At the r2SCAN meta-GGA level, VSc16Pt15O56 in R-3m, #166 shows an E_f of -2.21 eV/atom.

At the r2SCAN meta-GGA level, Pb5Sb3O12F in P6_3/m, #176 shows an E_f of -1.38 eV/atom.

Experimentally, CaFeSi2O6 (C2/c) has a formation enthalpy of -2844.2 kJ/mol (hedenbergite, 298 K). According to r²SCAN+U, CaFeSi2O6 in C2/c has an E_f of -2.93 eV/atom.

According to r2SCAN meta-GGA, InMg2SbN4 in Pc, #7 has an E_f of -0.44 eV/atom.

At the r2SCAN meta-GGA level, Sr5Tl3 in I4/mcm shows an E_f of -0.42 eV/atom.

According to r2SCAN meta-GGA, Pb2LaNa in P4/mmm, #123 has an E_f of -0.56 eV/atom.

At the HSEsol level, In31AsSe32S16 in Cm shows an E_f of -0.58 eV/atom.

According to r2SCAN meta-GGA, Ga2Mg2SrN4 in P4/m, #83 has an E_f of -0.83 eV/atom.